Crystal  Symmetry  System  Functional  Remark  Result
Zr4TiZn  Cmmm, orthorhombic  neutral titanium antisite on the zinc site, 36-atom supercell, referenced to the pure elements  SevenNet-l3i5 (machine-learned potential)  -  defect formation enthalpy ΔH_f 0.48 eV
AgIn4AlTe8  P-42m  -  PET-OMat-S (machine-learned potential)  -  incompressibility 20 GPa
Sr3Zn3Ga(010) slab  P-1, triclinic  11.1 Å thick film  rev-vdW-DF2  doubtful: it includes the strain energy of another functional's geometry  surface energy per unit area 0.51 J m-2
HfZn2Ga2(110) slab  Cmcm, orthorhombic  7.6 Å thick film  r2SCAN  -  work function 4.02 eV